ferroelectric orthorhombic HfO2, Ti_Hf–Si_Hf, charge +1, spin 1/2, about C1 symmetry, nucleus: O with 3 Hf at 2.00 to 2.23 Å, 2.79 Å from the atom with the most spin by DFT-HSE06 (remark: a lower, rearranged state exists; the electron may be partly the host's own) → net p spin on the atom (in its PAW sphere) 0.030 electrons
w-AlN, V_N–Zn_Al, charge +1, spin 1/2, about Cs symmetry, nucleus: N with 4 Al at 1.85 to 1.91 Å, 1.85 Å from the atom with the most spin, mean of 2 alike by DFT-HSE06 → net p spin on the atom (in its PAW sphere) 0.018 electrons
monoclinic ZrO2, V_O–Y_Zr, charge 0, spin 1/2, on the O site with 3 Zr at a mean 2.09 Å, about C1 symmetry, nucleus: O with 3 Zr at 2.05 to 2.20 Å, 3.77 Å from the atom with the most spin by DFT-HSE06 → net p spin on the atom (in its PAW sphere) 0.004 electrons
hexagonal La2O3 (P-3m1), Mn_La center, charge -1, spin 5/2, about C3v symmetry, nucleus: O with 1 Mn at 2.08 Å and 3 La at 2.41 to 2.48 Å, 2.08 Å from the atom with the most spin, mean of 3 alike by DFT-HSE06 → net p spin on the atom (in its PAW sphere) 0.028 electrons
argutite (GeO2), Ir_Ge center, charge 0, spin 1/2, about D2h symmetry, nucleus: O with 2 Ge at 1.88 Å and 1 Ir at 1.94 Å, 1.94 Å from the atom with the most spin, mean of 2 alike by DFT-HSE06 → net p spin on the atom (in its PAW sphere) 0.066 electrons
α-Al2O3 (R-3c), Ir_i center, charge -2, spin 1/2, about C1 symmetry, nucleus: O with 3 Al at 1.81 to 1.92 Å and 1 Ir at 2.31 Å, part of the defect, 2.31 Å from the atom with the most spin by DFT-HSE06 (remark: a lower, rearranged state exists) → net p spin on the atom (in its PAW sphere) 0.128 electrons
cassiterite (SnO2), Zn_Sn–Al_Sn, charge -2, spin 1/2, about Cs symmetry, nucleus: O with 1 Al at 2.01 Å and 1 Sn at 2.15 Å, with the most spin by DFT-HSE06 → net p spin on the atom (in its PAW sphere) 0.726 electrons
alpha-quartz SiO2 (P3221), Ga on Si's site next to interstitial Cu, charge -1, spin 1/2, about C1 symmetry, nucleus: O with 2 Si at 1.60 to 1.64 Å, 3.24 Å from the atom with the most spin by DFT-HSE06 (remark: this charge is never the stable one) → net p spin on the atom (in its PAW sphere) 0.021 electrons
ordered Hf0.5Zr0.5O2 (Pc), Si_Hf–Ga_Hf, polar orthorhombic phase, Hf and Zr in alternate (001) planes, charge 0, spin 1/2, about C1 symmetry, nucleus: O with 1 Si at 1.74 Å and 1 Zr at 2.39 Å, with the most spin by DFT-HSE06 (remark: a lower, rearranged state exists) → net p spin on the atom (in its PAW sphere) 0.594 electrons
BN (F-43m), O on N's site next to interstitial H, charge +1, spin 1/2, about C3v symmetry, nucleus: O with 1 H at 1.14 Å and 3 B at 1.58 Å, part of the defect, 1.14 Å from the atom with the most spin by DFT-HSE06 (remark: this charge is never the stable one) → net p spin on the atom (in its PAW sphere) 0.193 electrons
Si2N2O (Cmc21), B on Si's site next to B on Si's site, charge -1, spin 1/2, about C1 symmetry, nucleus: N with 1 B at 1.59 Å and 2 Si at 1.71 to 1.73 Å, 2.64 Å from the atom with the most spin by DFT-HSE06 → net p spin on the atom (in its PAW sphere) 0.023 electrons
wurtzite GaN (P63mc), Pt_i center, charge +1, spin 1/2, about C1 symmetry, nucleus: N with 3 Ga at 1.90 to 2.10 Å and 1 Pt at 1.95 Å, 1.95 Å from the atom with the most spin by DFT-HSE06 → net p spin on the atom (in its PAW sphere) 0.217 electrons